Simulation summary

According to LDA, MnFePt6 (P4/mmm) has a density of states within about 0.2 eV of the Fermi energy of 0.914 states/eV per atom, a spin polarization near the Fermi level of -1.84 % and a highest spin moment of any atom of 3.739 Bohr magnetons.
At the GGA-PBEsol level, Zr6Al2CO (C2/m) ((001)-plane biaxial strain: -1.2%) shows a density of states within about 0.2 eV of the Fermi energy of 0.634 states/eV per atom, a strain energy of 4.375 meV per atom and an average in-plane stress (tensile positive) of -3.363 GPa.